First-principles data

At the DD-PBE0 on HSE06 geometries level, Si-site As next to Si-site Sc in 4H-SiC [#186] (4H polytype, charge +1, spin 1/2, on the hexagonal site of Si and the quasi-cubic site of Si, about Cs symmetry, nucleus: Si with 4 C at 1.87 to 1.89 Å, 4.5 Å from the atom with the most spin, mean of 2 alike) shows a site spin magnetisation (Voronoi-cell integration) of 0.011 electrons.

According to r2SCAN on HSE06 geometries, Hf-site Lu next to Hf-site Ti in monoclinic HfO2 [#14] (charge 0, spin 1/2, about C1 symmetry, nucleus: Ti with 7 O at 1.82 to 2.24 Å, part of the defect, 2.08 Å from the atom with the most spin) has a site spin magnetisation (Voronoi-cell integration) of -0.033 electrons.